PbZrF6 [Cmme], (111) surface, ending in half a plane of F over F, half a plane of F and Pb
functional: r²SCAN
E$_{surf}$: 0.4 J/m^2

silver thioarsenate (Ag$_{3}$AsS$_{4}$) [Pmn2$_{1}$], (110) surface plane, outermost layer Ag, subsurface S
functional: r²SCAN
E$_{surf}$: 0.2 J/m^2

Mg6Pd [Cmcm], (111) surface, ending in Mg over Mg and Mg
functional: r²SCAN
E$_{surf}$: 0.9 J/m^2

C$_{9}$H$_{11}$Cu$_{2}$N$_{15}$(011) surface [P$\bar{1}$], outermost layer N (out of HN), subsurface H, H, HN, H (out of HN) and C$_{2}$H
functional: r2SCAN+rVV10
E$_{surf}$: 0.2 J/m^2

SrB6 [Pm-3m], (100) surface, ending in half a plane of Sr over B
functional: r²SCAN
E$_{surf}$: 2.7 J/m^2

TaPd$_{2}$(110) surface [Immm], outermost layer TaPd$_{2}$, subsurface TaPd$_{2}$
functional: r²SCAN
E$_{surf}$: 2.0 J/m^2

pseudo-scheelite cesium perrhenate(011) surface, outermost layer Cs, subsurface O
functional: r²SCAN
E$_{surf}$: 0.2 J/m^2

LaInF6 [Fm-3m], (100) surface, ending in F over LaInF4
functional: r²SCAN
E$_{surf}$: 0.6 J/m^2

Cs$_{3}$W$_{2}$Cl$_{9}$(10$\bar{1}$1) surface [P6$_{3}$/mmc], outermost layer Cl, subsurface Cs
functional: r2SCAN+U+rVV10
E$_{surf}$: 0.2 J/m^2

SrCrP$_{2}$O$_{7}$(011) surface [P2$_{1}$/c], outermost layer Sr, subsurface a half-occupied layer of O, Cr and O
functional: r2SCAN+U
E$_{surf}$: 0.8 J/m^2

SmMoO$_{4}$F(10$\bar{2}$) surface [P2$_{1}$/c], outermost layer O, subsurface F and 2 O
functional: r²SCAN
E$_{surf}$: 0.4 J/m^2

TiAsTe(001) surface [Immm], outermost layer Te, subsurface Ti
functional: r²SCAN
E$_{surf}$: 1.0 J/m^2

CrO [Cccm], (221) surface, ending in half a plane of Cr over O
functional: r2SCAN+U
E$_{surf}$: 1.2 J/m^2

TiMoCu(101) surface [P4/nmm], outermost layer MoCu, subsurface Ti
functional: r²SCAN
E$_{surf}$: 2.8 J/m^2

CeRu2B2 [Fddd], (001) facet, Ru termination above CeB2
functional: r²SCAN
E$_{surf}$: 2.2 J/m^2

B2 ScAu(111) surface, outermost layer a half-occupied layer of Au, subsurface Sc
functional: r²SCAN
E$_{surf}$: 1.3 J/m^2

SrPdIn$_{2}$(100) surface [Cmcm], outermost layer SrPdIn$_{2}$, subsurface SrPdIn$_{2}$
functional: r²SCAN
E$_{surf}$: 0.9 J/m^2

platinum(II) sulfide (PtS) [P4$_{2}$/m], (001) surface plane, outermost layer a half-occupied layer of Pt, subsurface 2 S
functional: r²SCAN
E$_{surf}$: 1.4 J/m^2

Mg2Rh [I4/mmm], (001) surface, ending in Mg over Rh
functional: r²SCAN
E$_{surf}$: 0.6 J/m^2

YCo$_{2}$AsN(100) surface [Cmcm], outermost layer YCo$_{2}$AsN, subsurface YCo$_{2}$AsN
functional: r²SCAN
E$_{surf}$: 1.7 J/m^2

alpha-BaZr(PO$_{4}$)$_{2}$(001) surface, outermost layer a half-occupied layer of Ba, subsurface O
functional: r²SCAN
E$_{surf}$: 0.7 J/m^2

ErPS [Pnma], (101) surface, ending in Er over Er and S
functional: r²SCAN
E$_{surf}$: 0.7 J/m^2

cation-ordered wurtzite Zn$_{3}$WN$_{4}$(110) surface, outermost layer Zn, subsurface N and Zn
functional: r²SCAN
E$_{surf}$: 1.0 J/m^2

MgPt$_{5}$P(001) surface [P4/mmm], outermost layer a half-occupied layer of P, subsurface 2 Pt
functional: r²SCAN
E$_{surf}$: 1.4 J/m^2